DFT results

KLiZrCl$_{6}$ (potassium lithium zirconium chloride) (P-31c, #163) by r2SCAN+rVV10 → electron mass (in the ab plane) 28 m_e, electron mass (along c) 14 m_e
NaHIBr (Cm) by r2SCAN+rVV10 → electron mass (along c) 0.15 m_e, electron mass (along b) 2.9 m_e, electron mass (normal to the bc plane) 7.4 m_e
Li3Ca2NpS6 (C2/m) by DFT (r2SCAN) → electron mass (at 8° from the normal to the ab plane) 3.1 m_e, electron mass (along b) 3.3 m_e, electron mass (at 8° from a) 14 m_e
F7 H4 N1 Sn1 Zr1 (Pmna, #53) by DFT (r2SCAN) → electron mass (along b) 4.5 m_e